Simulation summary

trigonal TaSi3C4 [No. 156], neutral vacancy on the C sublattice (VC) (site 1 of 4), 32-atom cell, from the pure elements
functional: DFT-PBE
remark: doubtful: it includes the strain energy of another functional's geometry
defect formation energy: 0.47 eV

BaSi2 [P6/mmm], neutral Ba vacancy, 36-atom cell, Ba-rich
functional: DFT-PBEsol
defect formation energy: 3.09 eV

GaAl3O6 [R3], neutral O interstitial, 40-atom cell, from the pure elements
functional: MACE-MPA-0 (machine-learned potential)
defect formation energy: 3.65 eV

monoclinic HfSnSe2Te2 [No. 6], neutral vacancy on the Se sublattice (VSe) (next to 1 Hf and 2 Sn), 24-atom cell, from the pure elements
functional: rev-vdW-DF2
remark: doubtful: it includes the strain energy of another functional's geometry
defect formation energy: 1.20 eV

sylvite (KCl), neutral vacancy on the Cl sublattice (VCl), 32-atom cell, Cl-rich
functional: DFT-PBE
remark: doubtful
defect formation energy: 4.46 eV

monoclinic Sn2GeSiO8 [No. 5], neutral antisite Si on the Sn sublattice (SiSn), 24-atom cell, from the pure elements
functional: SevenNet-l3i5 (machine-learned potential)
defect formation energy: -4.30 eV

epsilon-In2S3, neutral interstitial Cu (Cu_i), 30-atom cell, In-rich
functional: PET-MAD-S 1.6 (machine-learned potential)
defect formation energy: 0.71 eV

CdI2-type PtSe2, neutral Pt interstitial (Pt_i), under -2% of biaxial strain in the (0001) plane, 27-atom cell, Pt-rich
functional: PET-OMat-S (machine-learned potential)
remark: doubtful: it includes the strain energy of another functional's geometry
defect formation energy: 2.72 eV

zinc-blende AlAs, neutral vacancy on the As sublattice (VAs), 32-atom cell, As-rich
functional: revPBE+D3(BJ)
remark: doubtful: it includes the strain energy of another functional's geometry
defect formation energy: 4.62 eV

Hf2ZrS4Te2, neutral Zr-on-Hf antisite in a sheet, 36-atom cell, from the pure elements
functional: SevenNet-0 (machine-learned potential)
defect formation energy: 0.10 eV

orthorhombic Ga4AlAs5 [No. 44], neutral antisite Ga on the As sublattice (GaAs) (next to 4 Ga), 30-atom cell, from the pure elements
functional: DFT-PBEsol
remark: doubtful
defect formation energy: 1.97 eV

monoclinic Sc2InGaO6 [No. 8], neutral vacancy on the O sublattice (VO) (next to 2 Ga), 30-atom cell, from the pure elements
functional: DFT-r2SCAN
defect formation energy: 5.27 eV

HfZr3N4 [C2/m], neutral Hf vacancy, 32-atom cell, from the pure elements
functional: DFT-r2SCAN
defect formation energy: 2.25 eV

trigonal GaAlP2 [No. 156], neutral vacancy on the Al sublattice (VAl) (site 3 of 3), 36-atom cell, from the pure elements
functional: DFT-PBEsol
defect formation energy: 4.92 eV

trigonal HfZrTiN3 [No. 156], neutral antisite Zr on the Ti sublattice (ZrTi), under +1.5% of biaxial strain in the (0001) plane, 24-atom cell, from the pure elements
functional: PET-OMAD-S (machine-learned potential)
defect formation energy: -0.06 eV

MgZnGe2O6 [R3], neutral Ge-on-Mg antisite, 40-atom cell, from the pure elements
functional: AM05
remark: doubtful: it includes the strain energy of another functional's geometry
defect formation energy: 5.21 eV